{"compound": "Sr-site-substituted SrZrO3 in the perovskite structure (2 Ba per 8 f.u.)", "system": "single quasirandom configuration, fully relaxed at zero pressure", "method": "r²SCAN+rVV10", "remark": "not checked against measurements", "ΔE vs. 0.75 SrZrO3 (perovskite) + 0.25 BaZrO3 (perovskite) [meV per formula unit]": 46.5}